- LiAs (lithium monoarsenide) (P2₁/c): r²SCAN m_h* (∥ b) 0.34 m_0, m_h* (13° from c*) 0.38 m_0, effective hole mass along a direction 13° from the a axis 1.8 m_0
- Rb₃BrF₂ (Immm): r2SCAN+rVV10 m*_h,a 0.84 m_0, m_h* (∥ b) 6.6 m_0